Crystal & Case & Functional & Remark & Result \\
\hline
SiCl$_4$/GaSb(110) adsorption system with a bare substrate & coverage 0.63 per nm², intact & rev-vdW-DF2//r²SCAN+rVV10 & the same calculation in r2SCAN+rVV10 missed its lab check & adsorption energy (negative if bound) -0.36 eV \\
TS for inward diffusion of Cl at Si-terminated NiSi$_2$(111) & 2.0 Cl atoms/nm², between its most stable site on the surface and that up to 2.58 Å deep & rev-vdW-DF2 & the saddle leads to a state with a displaced host atom & maximum relaxation distance of any host atom 1.38 Å; deformation energy E$_{def}$ of the host lattice 3.69 eV \\
HNMe2 adsorbed on Si(100)-(2×1), with one OH and one H on each dimer, and every OH on the same side of the row & coverage 0.85 per nm², intact & RPA+rSE@PBEsol//r²SCAN+rVV10 & not checked against measurements & adsorption energy (negative if bound) -0.84 eV \\
reaction [Ga(H$_2$O)$_6$]³⁺ + N$_2$H$_4$ ⇌ [Ga(N$_2$H$_5$)(OH)(H$_2$O)$_4$]³⁺ + H$_2$O in aqueous solution & ligand, in any protonation state: hydrazine & LC-ωPBE-D3(BJ)/SMD//B3LYP-D4 with no outer waters & the same calculation in ωB97M-V/SMD missed its lab check; the method's mean absolute error on like measurements is 8.8 log units & log10 of the stability constant at 25 °C 8.2 \\
amorphous WO3 with 4.1 OH per nm² (a model of tungsten's native oxide), carrying the product of O-H* + MoO2Cl2 → O-MoO2Cl* + HCl & reaction MoO2Cl* + H2 → MoHOCl(OH)*, 1.46 nm² cell, gas at 10 Pa & transition-state theory on HSE06-D3(BJ)//r²SCAN+rVV10 & not checked against measurements; one patch of a glass that a learned potential made; the precursor's own reaction is doubtful; with estimated vibrations & base-10 logarithm of the unimolecular rate constant from the adsorbed state in s⁻¹ at 250 °C -7.4 \\
O-precovered Ru(0001) (0.25 ML, hcp sites, 2×2) & surface Ru atom (bonded to 9 Ru, and to S of the adsorbate; 1.2 Å below the adsorbate-free surface's top heavy atom; one of 2 alike) beside the adsorbed product of the step H2S → SH* + H* (H2S dissociates at a bond to H), coverage 0.99 per nm² & r²SCAN ΔSCF on r²SCAN+rVV10 geometries & the product may have lower forms & binding energy of the Ru 3d5/2 photoemission line (zero at the Fermi level, calibrated using one measured line) 279.68 eV; Ru 3d5/2 CLS relative to the substrate component -0.32 eV; Ru 3d5/2 CLS in the initial-state approximation, relative to the substrate peak -0.29 eV; screening component of the substrate-referenced ruthenium 3d5/2 binding-energy shift -0.03 eV \\
AlN(0001) surface terminated by NH$_2$ on three quarters of the top Al and by NH$_3$ on the remaining quarter & reaction N-H* + Ru(cymene)(chd) → N-Ru(chd)(cymene·H)* (Ru(cymene)(chd) = (1,3-cyclohexadiene)(p-cymene)ruthenium), 1.00 nm² cell, gas at 10 Pa & transition-state theory on rev-vdW-DF2//r²SCAN+rVV10 & this method missed its lab check on sticking probabilities; a lower path may exist; crowded by its periodic images; the path runs on past a lower product; the polar slab has an unscreened field; the product can fall back, so it assumes a further step that takes 1 s; with estimated vibrations & log10 of the net rate per site in s⁻¹ at 150 °C, for this reaction in the absence of competing ones -33.9; log10 of the net rate per site in s⁻¹ at 250 °C, for this reaction in the absence of competing ones -30.4; log10 of the net rate per site in s⁻¹ at 350 °C, for this reaction in the absence of competing ones -28.0; log10 of the net rate per site in s⁻¹ at 450 °C, for this reaction in the absence of competing ones -26.3 \\
gaseous W(NH2)3 & name: triamidotungsten & ωB97M-V//ωB97X-D3(BJ) & - & spin multiplicity of the ground state 4 \\
a-In–Ga–Zn–O with cation ratio In:Ga:Zn = 4:2:3 & O atom (bonded to 1 In, 1 Ga and 2 Zn; 3.08 Å from the defect) at interstitial H (charge -1; as a hydroxyl; nearest metals Ga at 2.4 Å, Zn at 2.6 Å, Zn at 2.8 Å, In at 2.9 Å and Ga at 3.0 Å) & r²SCAN & such values missed their lab check; a learned potential made the glass; metals trap two of the electrons, and in HSE06 such forms are almost never as stable as charge +1; the sign means little, as η is near 1 & ¹⁷O quadrupole coupling constant (C_Q) -2.09 MHz; quadrupole asymmetry parameter η 0.95 \\
gaseous InCl(NH2)2 & name: diamidochloroindium & binary-encounter-Bethe (BEB) theory on Hartree-Fock orbitals with an ωB97M-V threshold & not checked against measurements & Maxwellian-averaged ionization rate coefficient at an electron temperature of 2 eV 2.7e-16 m³/s; Maxwellian-averaged ionization rate coefficient at an electron temperature of 3 eV 2.3e-15 m³/s; Maxwellian-averaged ionization rate coefficient at an electron temperature of 5 eV 1.5e-14 m³/s; Maxwellian-averaged ionization rate coefficient at an electron temperature of 10 eV 8.1e-14 m³/s \\
gas-phase dissociative ionization e⁻ + SnCl(OEt) → SnCl + OEt⁺ (rearranged) + 2 e⁻ & - & ωB97M-V//ωB97X-D3(BJ) & not checked against measurements & E$_{th}$ (thermochemical, 0 K) 9.66 eV \\
Zr on Ta's site in amorphous Ta2N & mean over sites & r²SCAN & a learned potential made the glass & q$_{Bader}$(Zr) 1.54 e; V$_{Bader}$(Zr) 13.0 Å³; Zr magmom 0.0 Bohr magnetons; distance from Zr to its nearest neighbor 2.16 Å \\